Calculated properties

1. bare TiN(100), reaction SiMe2(NMe2)2 → SiMe2(NMe2)* + NMe2* (dissociative adsorption), 1.16 nm² cell: r2SCAN+rVV10 (remark: crowded by its periodic images) Bader charge on the reacting Ti atom in the transition state 1.94 e, Bader charge on the reacting Si atom in the transition state 2.96 e